First-principles data

When InGa2AlP4 (indium gallium aluminum phosphide) (#8) is calculated with r2SCAN meta-GGA, the V/N is 21.6 Å^3/atom.
We ran rigid-ion Morse (force field) on CaZnO2 (calcium zinc oxide) (#152) and found that its V/N is 13.9 Å^3/atom.
When Cd3ZnS3Te (#6) is calculated with HISS, the V/N is 25.8 Å^3/atom.
When Ti4CoAg (P4/mmm) is calculated with DFT (PBEsol), the V/N is 15.2 Å^3/atom.